{"formula": "Ga2AlAs3", "sg": "Imm2", "case": "+4.5% biaxial strain in the (001) plane, other dimensions held", "xc": "GFN1-xTB (tight binding)", "remark": "without LO-TO splitting", "highest-frequency Γ mode without LO–TO splitting [cm-1]": 277}
{"formula": "NiCuF₄", "sg": "Cmmm", "xc": "WC", "remark": "doubtful: it includes the strain energy of another functional's geometry", "ΔHf [eV per atom]": -1.59}
{"formula": "RbLiTa2O6", "sg": "R3m", "xc": "HSE06@PBE", "computed electronic band gap [eV]": 4.47}
{"formula": "MoTiSe₂Te₂", "sg": "P3m1", "xc": "rev-vdW-DF2", "D_calc [g/cc]": 6.529, "average distance from each atom to its closest neighbor [Å]": 2.622, "a [Å]": 3.496, "cell length c [Å]": 13.38, "average Ti-site bond length (6 nearest neighbors) [Å]": 2.663}